| Crystal | Space group | Theory | net magnetic moment μ [Bohr magnetons per atom] |
|---|---|---|---|
| cubic Laves phase SrPd2 | Fd-3m | r2SCAN meta-GGA | 0.00 |